Simulation summary

| formula | symmetry | case | method | remark | surface energy γ [J m⁻²] |
|---|---|---|---|---|---|
| AlAg2BO4 (100) | I-4 | 9.6 Å slab | HSE06 | - | 1.29 |
| MoHfN (110) | P4/nmm | 9.0 Å slab | PBEsol | - | 2.23 |
| NiFe2Mn (11-20) | R-3m | 3.6 Å slab | r2SCAN | doubtful | 2.10 |
| MgSr8Ba2 (110) | C2/m | 12.1 Å slab | HSE06 | doubtful: it includes the strain energy of another functional's geometry | 0.35 |
| Cs3RbNa2As2 | P3m1 | (11-20) surface, 5.4 Å film | MS-B86bl | doubtful: it includes the strain energy of another functional's geometry | 0.11 |
| tetragonal OsCoSr2O6 (100) | - | 8.2 Å slab | r2SCAN+rVV10 | doubtful: it includes the strain energy of another functional's geometry | 1.40 |
| YRh2As2 | P4/nmm | (100) surface, 6.2 Å film | PET-MAD-S 1.6 (machine-learned potential) | - | 1.01 |
| Sr2P (11-20) | R-3m | 8.9 Å slab | vdW-DF | doubtful: it includes the strain energy of another functional's geometry | 0.64 |
| IrRu3 (100) | Imm2 | 5.4 Å slab | PET-OMAD-S (machine-learned potential) | - | 3.67 |
| GaPdY2 (110) | Fm-3m | 9.9 Å slab | r2SCAN+D3(BJ)-ATM | - | 1.16 |
| Au7Pd4 (010) | P-1 | 9.7 Å slab | PBEsol | - | 1.46 |
| Zn4AgLa5 (110) | P4/mmm | 5.3 Å slab | HSE12s | doubtful: it includes the strain energy of another functional's geometry | 0.87 |